tetragonal ZnAuSc2 (P4/mmm); WC; density of states within about 0.2 eV of the Fermi level: 0.556 states/eV per atom; mean Fermi velocity: 3.578 10⁵ m/s
WPtCd (P4/nmm), +1.5% biaxial strain in the (001) plane; WC; density of states within about 0.2 eV of the Fermi level: 0.500 states/eV per atom